First-principles data

At the r²SCAN-L level, Au2Cu2SnSb (I4mm) shows a density of states within about 0.2 eV of the Fermi energy of 0.306 states/eV per atom. At the GAM level, Pd$_{2}$AgSb (Fm$\bar{3}$m) shows a density of states within about 0.2 eV of the Fermi energy of 0.432 states/eV per atom, an average Fermi velocity of 6.845 10⁵ m/s, an arithmetic mean of the Voigt and Reuss shear moduli of 35.17 GPa, a polycrystalline Young's modulus (Hill) of 94.54 GPa, a C11 of 117.7 GPa and a C12 of 92.61 GPa.